Calculated properties

We ran DFT-HSE06 on Mn substituting for Sc (14-fold site) in Mg5Sc3 [Cmmm] (1 in 12) and found that its D(E) averaged from about 0.4 eV below to about 0.4 eV above E_F is 0.594 states/eV per atom, its spin polarisation of the electronic states near the Fermi level is 0.59 % and its largest local spin magnetic moment μ_spin is 4.640 Bohr magnetons.
When the Ti2Se3(10-11) surface [No. 167] (5.2 Å film) is calculated with r2SCAN+SOC, the ionization energy is 4.96 eV.
We ran DFT-r2SCAN on Cd substituting for Ag (next to 6 Ag and 6 Pd) in Pd4Ag5 [I4/mmm] (1 in 15) and found that its a is 8.524 Å, its cell length c is 4.014 Å, its avg. dopant–NN distance (12 neighbors) is 2.851 Å and its relative change in volume per atom is 0.412 %.
When a neutral Mg vacancy (site 2 of 2) in Mg2CdZnO4 [P4/mmm] (32-atom cell) is calculated with PBEsol+D3(BJ) (remark: doubtful: the moment doesn't fit the electron count, so bands are partly filled on this k-mesh), the total spin magnetic moment of the cell is 0.669 Bohr magnetons and the largest local spin magnetic moment μ_spin is 0.058 Bohr magnetons.
We ran TM on the Li_Mg defect in Mg3RhPd2Ga3 [No. 189] (1 in 9) and found that its D(E) averaged from about 0.4 eV below to about 0.4 eV above E_F is 0.422 states/eV per atom.
We ran HSE12s on the ScAuAg(110) surface [No. 123] (7.4 Å film) and found that its D(E) averaged from about 0.2 eV below to about 0.2 eV above E_F is 0.570 states/eV per atom.
We ran PET-OMat-S (machine-learned potential) on Ti4ZnGe7 [No. 119] and found that its E_f is -0.41 eV atom⁻¹.
When the B_C defect in Ta3Al2C [No. 213] (1 in 4) is calculated with DFT-PBEsol, the substitution energy E_sub is 0.57 eV.